formula	symmetry	system	functional	remark	result
copper trifluoride (CuF3)	-	Br_F in a sheet, 1 in every 24 substituted	DFT-PBEsol	doubtful: two programs disagree under PBEsol	net spin moment of the cell 16 μB; largest spin moment on one atom 1.093 μB
InGaZnO4	R3m	Na substituting for Ga, 1 in 4	DFT-PBEsol	-	net spin moment of the cell 2 μB; largest spin moment on one atom 0.251 μB
CsK2CdF5	Immm	neutral Cd vacancy, 36-atom cell	DFT-PBEsol	-	net spin moment of the cell 2 μB; largest spin moment on one atom 0.204 μB
beta-CuCNS	No. 186	Zr_Cu, 1 in every 8 substituted	DFT (r2SCAN)	-	net spin moment of the cell 3 μB
wolframite indium orthoniobate	-	Zn_Nb, 1 in every 4 substituted	r²SCAN+D3(BJ)-ATM	-	net spin moment of the cell 3 μB; largest spin moment on one atom 0.823 μB
K2PbHfSe4	No. 10	Nb_Hf, 1 in every 4 substituted	DFT-PBEsol	-	net spin moment of the cell 1 μB; largest spin moment on one atom 0.643 μB
wurtsalt ZnZrN2	P3m1	Ge substituting for N (6-fold site), 1 in 18	r²SCAN+D3(BJ)	-	net spin moment of the cell 1 μB; largest spin moment on one atom 0.256 μB
Cd7Se3Te4	R3m	As substituting for Se (site 1 of 3), 1 in 9	r²SCAN+D4	doubtful: the moment doesn't fit the electron count, so bands are partly filled on this k-mesh	net spin moment of the cell 0.536 μB; largest spin moment on one atom 0.072 μB
La2PbI2	No. 166	V_La[0], 35 atoms per supercell	DSH	-	net spin moment of the cell 1 μB; largest spin moment on one atom 0.068 μB
α-silver gallate	-	Bi_Ag, 1 in every 13 substituted	TASK	-	net spin moment of the cell 2 μB; largest spin moment on one atom 0.581 μB
yttrium selenide fluoride (YSeF)	No. 11	P_Se (site 4 of 4), 1 in every 16 substituted	DFT (r2SCAN)	-	net spin moment of the cell 1 μB; largest spin moment on one atom 0.565 μB
MoGaO4	No. 109	H_i[0], 36 atoms per supercell	DFT (r2SCAN)	-	net spin moment of the cell 7 μB; largest spin moment on one atom 1.018 μB